First-principles data

Task: estimate the DFT (PBEsol) result for NaLaTl2I6 in R3.
Answer: formation enthalpy -1.3 eV/atom

Task: estimate the DFT (PBEsol) result for InMn4BaO7 in F-43m.
Answer: net spin moment 1.3 Bohr magnetons per atom

Q: What does r2SCAN meta-GGA give for MnGaNO in Pca21 (remark: not the ground state)?
A: The density is 5.184 g/cm3, the mean nearest-neighbor separation is 1.964 angstrom, the a is 5.683 angstrom, the unit-cell parameter b is 6.607 angstrom, the cell length c is 5.278 angstrom and the mean distance between the manganese site and the 4 closest atoms is 2.084 angstrom.

Task: estimate the r2SCAN meta-GGA result for eta-Sn4Au in Ccce (biaxial ε_∥ = +2%, (001) plane).
Answer: average DOS within approximately ±0.2 eV of the Fermi level 0.446 states/eV per atom, strain-induced change in total energy 5.796 meV/atom and average of the two in-plane principal stresses (tension taken as positive) 1.605 GPa

Task: estimate the r2SCAN meta-GGA result for Pd6ZrLa in P4/mmm (-0.75% [100] uniaxial strain).
Answer: cell length c 8.246 angstrom, density 10.47 g/cm3, mean nearest-neighbor separation 2.824 angstrom, minimum first-shell distance around Zr 2.800 angstrom, maximum first-shell bond length around zirconium 2.890 angstrom and mean transverse normal strain 0.247 %

Task: estimate the r2SCAN+D3(BJ) result for Co2S in Cmcm (at 4 GPa).
Answer: average DOS within approximately ±0.2 eV of the Fermi level 0.822 states/eV per atom

Q: What does N12-SX give for LaYNa2Te4 in P2/m (remark: doubtful)?
A: The effective mass of electrons is 0.42 m₀.

Q: What does DFT (PBEsol) give for CdRb2GeO4 in I-4?
A: The volume per atom is 18 Å3/atom.

Task: estimate the HSE06 hybrid DFT result for BaMg2 in C2/c.
Answer: theoretical band gap 0.0 eV

Q: What does DFT (PBEsol) give for AlFe2Ge in Fmm2 (FM ordering)?
A: The a is 5.675 angstrom, the unit-cell parameter b is 11.35 angstrom, the cell length c is 11.32 angstrom, the density is 7.702 g/cm3 and the mean nearest-neighbor separation is 2.426 angstrom.

Q: What does r2SCAN+D3(BJ) give for CuNi2Te6 in C2/m?
A: The density is 7.737 g/cm3, the mean nearest-neighbor separation is 2.580 angstrom, the a is 12.31 angstrom, the unit-cell parameter b is 3.862 angstrom, the conventional unit cell angle β is 94.61 deg and the mean distance between the tellurium site and the 3 closest atoms is 2.608 angstrom.

Task: estimate the r2SCAN meta-GGA result for ordered Ta0.5Nb0.5Zn2Tl in P4/mmm (biaxial ε_∥ = +0.5%, (110) plane).
Answer: a 4.125 angstrom, cell length c 16.17 angstrom, density 11.40 g/cm3, mean nearest-neighbor separation 2.883 angstrom, minimum first-shell distance around Ta 2.879 angstrom and maximum first-shell bond length around tantalum 2.929 angstrom